DFT results

Crystal; Case; Theory; Remark; Result
interstitial H near the interface of SiO2 on Si(001); 2.7 Å into the amorphous SiO2 from interface 1, bonded to 1 O at charge +1, bonded to 1 Si at charge -1; HISS; "one site in one model; its depth differs with its charge; the same calculation in HSE06 missed its lab check"; spacing of the (q/q−1) and (q+1/q) charge transition levels, U_eff = ε(q/q−1) − ε(q+1/q), at q = 0 -0.69 eV
O vacancy close to the Si(001)/Si4O5N2 interface; 4.7 Å into the amorphous Si4O5N2 from interface 1, at a site bonded to 2 Si; r2SCAN meta-GGA; "one site in one model; the defect moves or rebonds away from this site; its rebonding leaves an atom further out short of a bond; not converged with the cell's size; the same calculation in HSE06 missed its lab check"; spacing of the (q/q−1) and (q+1/q) charge transition levels, U_eff = ε(q/q−1) − ε(q+1/q), at q = +1 0.79 eV
oxygen vacancy near the a-SiO2/β-Ga2O3(010) interface; 3.1 Å into the amorphous SiO2 from interface 1, at a site bonded to 2 Si; HISS; "one site in one model; a nearby site is lower; a lower state of another sort isn't counted; the same calculation in HSE06 missed its lab check"; spacing of the (q/q−1) and (q+1/q) charge transition levels, U_eff = ε(q/q−1) − ε(q+1/q), at q = +1 -2.04 eV
extra H atom at an interstitial site near the amorphous HfO2/amorphous In2O3 interface; 0.6 Å into the amorphous In2O3 from interface 1, bonded to 1 O at charge +1, bonded to 2 Hf + 1 In at charge -1; HSE06 hybrid DFT; "one site in one model; its depth differs with its charge; this method missed its lab check"; spacing of the (q/q−1) and (q+1/q) charge transition levels, U_eff = ε(q/q−1) − ε(q+1/q), at q = 0 -4.42 eV
missing oxygen atom near the interface of o-HfO2(100) on a-Al2O3; 0.1 Å into the orthorhombic HfO2 from interface 2, at a site bonded to 1 Al + 2 Hf; HSE06 hybrid DFT; "one site in one model; this method missed its lab check"; "spacing of the (q/q−1) and (q+1/q) charge transition levels, U_eff = ε(q/q−1) − ε(q+1/q), at q = +1 -0.73 eV; spacing of the (q/q−1) and (q+1/q) charge transition levels, U_eff = ε(q/q−1) − ε(q+1/q), at q = 0 1.64 eV"
missing oxygen atom near the interface of o-Hf0.5Zr0.5O2(100) on a-Al2O3; 0.7 Å into the amorphous Al2O3 from interface 1, at a site bonded to 2 Al + 1 Hf; HISS; "one site in one model; a lower structure may be missing; the same calculation in HSE06 missed its lab check"; spacing of the (q/q−1) and (q+1/q) charge transition levels, U_eff = ε(q/q−1) − ε(q+1/q), at q = +1 0.41 eV
interstitial O near the interface of amorphous HfO2 on amorphous InGaZn4O7; 1.6 Å into the amorphous HfO2 from interface 2, bonded to 1 O at charge +2, bonded to 1 Hf + 1 In + 2 Zn at charge -2; r2SCAN meta-GGA; "one site in one model; the defect moves or rebonds away from this site; its depth differs with its charge; the same calculation in HSE06 missed its lab check"; "spacing of the (q/q−1) and (q+1/q) charge transition levels, U_eff = ε(q/q−1) − ε(q+1/q), at q = 0 0.30 eV; spacing of the (q/q−1) and (q+1/q) charge transition levels, U_eff = ε(q/q−1) − ε(q+1/q), at q = -1 -0.68 eV"
regular Si atom (as a self-trapping site) near the interface of SiO2 on Si3N4; 5.4 Å into the amorphous Si3N4 from interface 1, at a site bonded to 4 N; TASK; "one site in one model; the carrier is trapped on other atoms nearby; not converged with the cell's size; the same calculation in HSE06 missed its lab check"; spacing of the (q/q−1) and (q+1/q) charge transition levels, U_eff = ε(q/q−1) − ε(q+1/q), at q = -1 0.85 eV
near-interface O interstitial in the m-HfO2(001)/a-SiO2 stack; 0.3 Å into the monoclinic HfO2 from interface 2, bonded to 2 O at charge +2, bonded to 2 Hf + 1 Si at charge -2; HSE06 hybrid DFT; "one site in one model; this method missed its lab check"; spacing of the (q/q−1) and (q+1/q) charge transition levels, U_eff = ε(q/q−1) − ε(q+1/q), at q = -1 -0.60 eV
self-trapped holes (a peroxide at charge +2) in amorphous Ga-Zn oxide (Ga:Zn = 1:1); on atoms within a few Å of an O site at the top of the valence band, originally bonded to Ga at 1.99 Å, Zn at 2.00 Å, Zn at 2.04 Å, Ga at 2.05 Å; HSE06 (relaxed in HSE06); "a learned potential made the glass; not checked against measurements, and a related check on crystals missed; one site in one model"; effective electron–electron correlation energy U -0.98 eV
a Si vacancy near the interface of HfSiO4 on Si(001); 4.6 Å into the Si from interface 1, the upper (001) face of Si against HfSiO4, at a site bonded to 4 Si; HSE06 hybrid DFT; "one site in one model; a nearby site is lower; a lower state of another sort isn't counted; not converged with the cell's size; this method missed its lab check"; "spacing of the (q/q−1) and (q+1/q) charge transition levels, U_eff = ε(q/q−1) − ε(q+1/q), at q = +1 0.18 eV; spacing of the (q/q−1) and (q+1/q) charge transition levels, U_eff = ε(q/q−1) − ε(q+1/q), at q = 0 0.78 eV; spacing of the (q/q−1) and (q+1/q) charge transition levels, U_eff = ε(q/q−1) − ε(q+1/q), at q = -1 0.26 eV"
Ga vacancy near the Al2O3/Ga-terminated GaAs(001) interface; 0.8 Å into the GaAs from interface 1, the upper cation-terminated (001) face of GaAs against Al2O3, at a site bonded to 2 As + 2 O; HSE06 hybrid DFT; "one site in one model; includes a wider rearrangement of the stack; not converged with the cell's size; this method missed its lab check"; spacing of the (q/q−1) and (q+1/q) charge transition levels, U_eff = ε(q/q−1) − ε(q+1/q), at q = 0 -0.65 eV
extra O atom at an interstitial site near the amorphous HfO2/amorphous InGaZnO4 interface; 4.5 Å into the amorphous InGaZnO4 from interface 2, bonded to 2 O at charge +2, bonded to 1 In + 2 Zn at charge -2; HISS; "one site in one model; the defect moves or rebonds away from this site; not converged with the cell's size; its depth differs with its charge; the same calculation in HSE06 missed its lab check"; spacing of the (q/q−1) and (q+1/q) charge transition levels, U_eff = ε(q/q−1) − ε(q+1/q), at q = -1 -0.13 eV
self-trapped holes (a peroxide at charge +2) in amorphous In-Zn oxide (In:Zn = 5:1); on atoms within a few Å of an O site at the top of the valence band, originally bonded to In at 2.16 Å, In at 2.16 Å, In at 2.25 Å, In at 2.49 Å; HSE06 (relaxed in HSE06); "a learned potential made the glass; not checked against measurements, and a related check on crystals missed; one site in one model"; effective electron–electron correlation energy U -0.50 eV
a Ga vacancy near the interface of SiO2 on GaN(1-100); 6.3 Å into the GaN from interface 1, at a site bonded to 4 N; HISS; "one site in one model; the defect moves or rebonds away from this site; a broken-symmetry spin state; the same calculation in HSE06 missed its lab check"; "spacing of the (q/q−1) and (q+1/q) charge transition levels, U_eff = ε(q/q−1) − ε(q+1/q), at q = +2 -0.82 eV; spacing of the (q/q−1) and (q+1/q) charge transition levels, U_eff = ε(q/q−1) − ε(q+1/q), at q = +1 0.90 eV"
C on Si's site near the interface of SiO2 on the polar faces of 4H-SiC (model 3); 5.1 Å into the amorphous SiO2 from interface 1, the Si face, (0001), of 4H-SiC against SiO2, at a site bonded to 4 O; TASK; "one site in one model; includes a wider rearrangement of the stack; its depth differs with its charge; the same calculation in HSE06 missed its lab check"; spacing of the (q/q−1) and (q+1/q) charge transition levels, U_eff = ε(q/q−1) − ε(q+1/q), at q = -1 -0.22 eV
a Si vacancy near the interface of SiO2 on relaxed Si0.5Ge0.5(001); 8.9 Å into the Si0.5Ge0.5 from interface 2, at a site bonded to 2 Ge + 2 Si; r2SCAN meta-GGA; "one site in one model; the same calculation in HSE06 missed its lab check"; spacing of the (q/q−1) and (q+1/q) charge transition levels, U_eff = ε(q/q−1) − ε(q+1/q), at q = +1 0.32 eV
W vacancy near the interface of a-HfO2 on single-layer WS2; 3.1 Å into the monolayer WS2 from interface 2, at a site bonded to 6 S; r2SCAN+rVV10; "one site in one model; the carrier is trapped on other atoms nearby; not converged with the cell's size; the same calculation in HSE06 missed its lab check"; "spacing of the (q/q−1) and (q+1/q) charge transition levels, U_eff = ε(q/q−1) − ε(q+1/q), at q = +1 -0.36 eV; spacing of the (q/q−1) and (q+1/q) charge transition levels, U_eff = ε(q/q−1) − ε(q+1/q), at q = 0 0.39 eV; spacing of the (q/q−1) and (q+1/q) charge transition levels, U_eff = ε(q/q−1) − ε(q+1/q), at q = -3 0.47 eV"
O interstitial in amorphous In-Ga-Zn-O (In:Ga:Zn = 3:2:1); at a site where it rests at charge 0 as a peroxide ion, with O bonded to Ga at 1.88 Å, In at 2.26 Å, and O bonded to In at 2.10 Å, In at 2.24 Å; HSE06 hybrid DFT; "a learned potential made the glass; not checked against measurements, and a related check on crystals missed; a single hole may be bound too weakly; one site in one model"; effective electron–electron correlation energy U -1.32 eV
an O vacancy near the interface of amorphous SiO2 on monolayer MoS2; 7.3 Å into the amorphous SiO2 from interface 2, at a site bonded to 2 Si; HISS; "one site in one model; not converged with the cell's size; the same calculation in HSE06 missed its lab check"; spacing of the (q/q−1) and (q+1/q) charge transition levels, U_eff = ε(q/q−1) − ε(q+1/q), at q = +1 -2.49 eV
gallium vacancy in the vicinity of the interface between a pseudomorphic Al0.25Ga0.75N layer and GaN(0001); 1.6 Å into the Al0.25Ga0.75N from interface 1, the Ga face, (0001), of GaN against Al0.25Ga0.75N, at a site bonded to 4 N; HSE06 hybrid DFT; "one site in one model; the defect moves or rebonds away from this site; this method missed its lab check"; spacing of the (q/q−1) and (q+1/q) charge transition levels, U_eff = ε(q/q−1) − ε(q+1/q), at q = +3 1.01 eV
interstitial O near the interface of HfO2/SiO2 on Si0.75Ge0.25(001) strained to Si; 0.0 Å into the Si0.75Ge0.25 from interface 1, the upper (001) face of Si0.75Ge0.25 against SiO2, bonded to 2 Si at charge 0, bonded to 2 Si at charge -2; TASK; "one site in one model; its rebonding leaves an atom further out short of a bond; the defect moves or rebonds away from this site; not converged with the cell's size; the same calculation in HSE06 missed its lab check"; spacing of the (q/q−1) and (q+1/q) charge transition levels, U_eff = ε(q/q−1) − ε(q+1/q), at q = -1 -2.50 eV
a-In2O3 with interstitial O; at a site where it rests at charge 0 as a peroxide ion, with O bonded to In at 2.21 Å, In at 2.42 Å, and O bonded to In at 2.25 Å, In at 2.32 Å, In at 2.56 Å; HSE06 hybrid DFT; "a learned potential made the glass; not checked against measurements, and a related check on crystals missed; a single hole may be bound too weakly; one site in one model"; effective electron–electron correlation energy U -0.35 eV
interstitial O near the interface of amorphous Al2O3 on amorphous InGaZnO4; 1.5 Å into the amorphous InGaZnO4 from interface 2, bonded to 1 In + 2 O at charge +2, bonded to 1 Al + 1 Ga + 1 In + 1 Zn at charge -2; HISS; "one site in one model; includes a wider rearrangement of the stack; not converged with the cell's size; its depth differs with its charge; the same calculation in HSE06 missed its lab check"; spacing of the (q/q−1) and (q+1/q) charge transition levels, U_eff = ε(q/q−1) − ε(q+1/q), at q = -1 -1.14 eV
N on O's site near the interface of amorphous Al2O3 on amorphous In3GaZn2O8; 0.2 Å into the amorphous Al2O3 from interface 1, at a site bonded to 3 Al; TASK; "one site in one model; the same calculation in HSE06 missed its lab check"; spacing of the (q/q−1) and (q+1/q) charge transition levels, U_eff = ε(q/q−1) − ε(q+1/q), at q = 0 -0.26 eV
interstitial H near the interface of pseudomorphic Ge on Si(001); 7.3 Å into the Ge from interface 1, bonded to 2 Ge at charge +1, bonded to 1 Ge at charge -1; HSE06 hybrid DFT; "one site in one model; a charge may be bound only by the small cell; this method missed its lab check"; spacing of the (q/q−1) and (q+1/q) charge transition levels, U_eff = ε(q/q−1) − ε(q+1/q), at q = 0 -0.50 eV
self-trapped holes (a peroxide at charge +2) in amorphous Ga-Zn oxide (Ga:Zn = 1:5); on atoms within a few Å of an O site at the top of the valence band, originally bonded to Zn at 1.90 Å, Zn at 1.98 Å, Zn at 1.98 Å, Zn at 2.01 Å; HSE06 (relaxed in HSE06); "a learned potential made the glass; not checked against measurements, and a related check on crystals missed; one site in one model; includes a lasting rearrangement of the glass"; effective electron–electron correlation energy U -0.65 eV
N on Si's site near the interface of pseudomorphic Si0.75Ge0.25 on Si(001); 7.9 Å into the Si0.75Ge0.25 from interface 1, at a site bonded to 1 Ge + 3 Si; HISS; "one site in one model; the same calculation in HSE06 missed its lab check"; spacing of the (q/q−1) and (q+1/q) charge transition levels, U_eff = ε(q/q−1) − ε(q+1/q), at q = 0 0.65 eV
interstitial H near Si3N4-covered polar faces of GaN; 5.0 Å into the amorphous Si3N4 from interface 1, the Ga face, (0001), of GaN against Si3N4, bonded to 1 N at charge +1, bonded to 1 Si at charge -1; HSE06 hybrid DFT; "one site in one model; its depth differs with its charge; this method missed its lab check"; spacing of the (q/q−1) and (q+1/q) charge transition levels, U_eff = ε(q/q−1) − ε(q+1/q), at q = 0 -3.27 eV
vacant As site close to the coherent, pseudomorphic In0.5Al0.5As/In0.5Ga0.5As(001) interface; 2.2 Å into the In0.5Al0.5As from interface 1, at a site bonded to 2 Al + 2 In; HSE06 hybrid DFT; "one site in one model; includes a wider rearrangement of the stack; this method missed its lab check"; spacing of the (q/q−1) and (q+1/q) charge transition levels, U_eff = ε(q/q−1) − ε(q+1/q), at q = -1 0.63 eV
S vacancy near the interface of amorphous Al2O3 on one-layer MoS2; 1.5 Å into the monolayer MoS2 from interface 1, at a site bonded to 3 Mo; HSE06+D3(BJ); "one site in one model; a broken-symmetry spin state; this method missed its lab check"; "spacing of the (q/q−1) and (q+1/q) charge transition levels, U_eff = ε(q/q−1) − ε(q+1/q), at q = 0 1.28 eV; spacing of the (q/q−1) and (q+1/q) charge transition levels, U_eff = ε(q/q−1) − ε(q+1/q), at q = -1 0.66 eV"
O vacancy close to the GaN(0001)/Al2SiO5 interface; 3.3 Å into the amorphous Al2SiO5 from interface 2, the N face, (000-1), of GaN against Al2SiO5, at a site bonded to 1 Al + 1 Si; TASK; "one site in one model; a nearby site is lower; a lower state of another sort isn't counted; includes a wider rearrangement of the stack; a lower structure may be missing; the same calculation in HSE06 missed its lab check"; spacing of the (q/q−1) and (q+1/q) charge transition levels, U_eff = ε(q/q−1) − ε(q+1/q), at q = +1 -1.43 eV